DFT results

Calculations on the Pt-Co-Al compound Pt₂CoAl₃ in P4/mmm, tetragonal with HISS yield a calculated band gap of 0.00 eV.

Calculations on ordered Cd₀.₇₅Zn₀.₂₅Te in Amm2, orthorhombic (+3% uniaxial strain along [100]) with PET-OMat-S+D3(BJ) (machine-learned potential) yield a volume of 33.3 Å³/atom.

Calculations on NiAuSn2 in P-3m1 with r2SCAN yield a calculated band gap of 0.00 eV.

Calculations on yttrium nitride (Y₅N₄) in R-3m, rhombohedral with rVV10 yield a lowest optical phonon at the zone centre (negative if imaginary) of 63.35 cm⁻¹.